First-principles data

| Crystal | Symmetry | System | Theory | Result |
|---|---|---|---|---|
| Ta2ReZn | Fm-3m | (211) surface | PBEsol | work function 4.3 eV |
| GaTe | P-3m1 | elements: metals | r²SCAN+rVV10 | energy of the cheapest swap of two unlike atoms 3.03 eV |